Calculated properties

## γ′-tetracobalt nitride
SCAN results
reflectivity at 589 nm: 51.30 %
real part of the complex refractive index at 589 nm: 3.066
imaginary refractive index (589 nm): 2.941
real part of the complex refractive index at 193 nm: 1.650
imaginary refractive index (193 nm): 1.835

## Al5CoMoTi3 [P4mm]
DFT-r2SCAN results
computed band-gap energy: 0.0 eV

## SbAs3Se6 [P21/m], [100] axis strained uniaxially by +1.6%
HSE06+D3 results
longest Sb bond length in the first coordination shell: 2.654 Å
⟨ε⊥⟩: -0.554 %

## Ge2Bi2Se5, 2D slab
sX-LDA results
IP: 6.1 eV

## ZnRuSr2O6 [I4/m]
DFT-HSE06 results
net magnetic moment μ: 0.2 μ_B/atom

## SnAl2S [I-42d]
DFT-HSE06 results
effective mass of electrons: 0.32 mₑ

## ZnAg2SiS2Te2 [Cm]
PET-MAD-S 1.6 (machine-learned potential) results
volume per atom: 25 Å3/atom

## Nb5C4N [R-3m], under an applied pressure of 5 GPa
r2SCAN+SOC results
volume per atom: 11 Å3/atom